First-principles data

We ran r2SCAN on Li3Ca2NpS6 (C2/m) and found that its net magnetization is 0.00 μB/atom.

We ran r2SCAN shifted to the HSE06 gap on NaAgF6 (R-3, no. 148) and found that its RI (long-wavelength limit) is 1.84, its high-frequency dielectric constant is 3.37, its refractive index n (λ = 589 nm) is 1.92, its long-wavelength birefringence is 0.011, its birefringence (λ = 589 nm) is 0.012 and its Abbe number is 13.